Task: estimate the r2SCAN+rVV10 result for the etch step (*O)3Si(OH) + H3PO4(g) → (*O)2Si(OH)(OPO(OH)2) + *OH (H3PO4 breaking the Si-O back bond) on α-cristobalite SiO2(101) at a single-silanol coverage of 4.9 groups/nm² (1.63 nm² supercell).
Answer: E_HOMO − E_vac of the slab before reaction -8.31 eV, LUMO level of the slab before the etch step (E_vac = 0) -1.60 eV and Δμ⊥ per cell (initial surface → TS, outward positive) 0.29 e Å

Task: estimate the r2SCAN+rVV10 result for the etch step (*Si)(*SiH)2SiH + NH3(g) → (*SiH)2SiH(NH2) + *SiH (NH3 breaking the Si-Si back bond) on Si(110), with one H on each top Si atom (1.25 nm² cell) (remark: its k-points omit Γ, so the gap may be too wide).
Answer: E_HOMO − E_vac of the slab before reaction -5.31 eV and LUMO level of the slab before the etch step (E_vac = 0) -3.23 eV

Task: estimate the r2SCAN+rVV10 result for the etch step (*N)2(*NH)SiCl + HF(g) + H2O(g) → (*N)2(*NH)SiF + HCl(g) + H2O(g) (HF replacing Cl, with H2O as the proton's relay) on β-Si3N4(0001) with a mixed termination of 6.0 NH2 nm⁻² and 6.0 NH nm⁻² (1.50 nm² supercell).
Answer: E_HOMO − E_vac of the slab before reaction -4.51 eV, LUMO level of the slab before the etch step (E_vac = 0) -0.60 eV, vacuum-aligned highest occupied level of the product slab, free of gaseous products -4.51 eV and lowest unoccupied orbital energy ε_LUMO of the slab relative to E_vac (post-step, any volatile product removed) -0.60 eV

Task: estimate the r2SCAN+rVV10 result for the reaction O-H* + GaMe3 → O-GaMe2* + CH4 (first ligand exchange) on hydroxylated monoclinic HfO2(001), with 7.6 bridging OH per nm² (1.06 nm² surface cell).
Answer: E_HOMO − E_vac of the slab before the reaction step -7.11 eV, vacuum-aligned lowest empty level of the slab before the surface reaction -2.31 eV and Δμ⊥ per cell (TS minus unreacted surface, positive toward vacuum) 0.12 e Å

Q: What does r2SCAN+rVV10 give for the etch step (*Ge)(*GeH)2GeF + HCl(g) → (*Ge)(*GeH)GeClF + *GeH2 (HCl breaking the Ge-Ge chain bond) on H/Ge(110) at a coverage of one H on every top-layer Ge atom (1.36 nm² supercell) (remark: its k-points omit Γ, so the gap may be too wide)?
A: The E_HOMO − E_vac of the slab before reaction is -5.18 eV and the LUMO level of the slab before the etch step (E_vac = 0) is -3.05 eV.